Calculated properties

MgC2 in C2/c | GW (G₀W₀@PBEsol) | calculated E$_{gap}$ 4.5 eV
CdTiO3 in Pnma | r2SCAN meta-GGA (remark: doubtful: it includes the strain energy of another functional's geometry) | E$_{form}$ -2.6 eV/atom [observed: CdTiO3 (phase not stated): formation enthalpy = -1231.8 kJ/mol (298 K)]
Li$_2$Fe$_2$PAs in No. 99, (110) plane strained biaxially by +2% | r2SCAN meta-GGA | density of states within about 0.2 eV of the Fermi energy 0.520 states/eV per atom
InGa4As5 in I-4m2, -3% biaxial strain in the (110) plane | GFN1-xTB (tight binding) | total energy per atom referenced to zero strain 12.06 meV atom⁻¹ | mean biaxial stress (tension positive) -2.780 GPa
Sr2BiNbO6 in Pmm2, on the lattice of Ba2BiNbO6 | HSE06@PBE | calculated minimum direct energy gap 3.225 eV
TaHf$_2$NbGe$_4$ in No. 47, lattice parameters set to TaHf$_2$NbSi$_4$ values | DFT (PBEsol) | density of states within about 0.2 eV of the Fermi energy 0.425 states/eV per atom
B1 CeTe | DFT (PBEsol) | unit-cell parameter a 6.233 Å | volumetric mass density 7.345 g/cm^3 | average nearest-neighbor distance 3.116 Å | shortest Ce nearest-neighbour distance 3.116 Å | maximum distance from Ce to its first-shell neighbors 3.116 Å [observed: a = 6.36 Å (rocksalt, x-ray diffraction)]
Zn$_4$GeSiO$_8$ in No. 82, uniaxial strain ∥ [110]: +2%, transverse dimensions constant | PBEsol+D3 | electron band mass 0.28 m_e